[r2SCAN meta-GGA] NdIr3B2 (P6/mmm): states at Fermi level with spin-orbit coupling = 0.39 per eV per atom